{"compound": "La2CuAl", "space_group": "P4/mmm", "system": "-1.5% uniaxial strain along [001], other dimensions held", "method": "GGA-PBE", "calculated band gap [eV]": 0.0}
{"compound": "Ti4AlN3 MAX phase", "system": "+2% biaxial strain in the (0001) plane", "lab value": "unstrained Ti4AlN3 (P63/mmc): highest zone-centre phonon 596 cm⁻¹ (highest Raman-active mode, E1g, Raman spectroscopy)", "method": "PET-MAD-S 1.6 (machine-learned potential)", "remark": "without LO-TO splitting", "highest zone-center phonon [cm-1]": 578}
{"compound": "MoFeGa2Ge2", "space_group": "P-4m2, No. 115", "method": "DFT-LDA", "formation energy [eV/atom]": -0.1}
{"compound": "Ge2SbGaTe5", "space_group": "P3m1, No. 156", "system": "+2.4% uniaxial strain along [0001]", "method": "DFT-LDA", "density of states within about 0.2 eV of the Fermi level [states/eV per atom]": 0.335}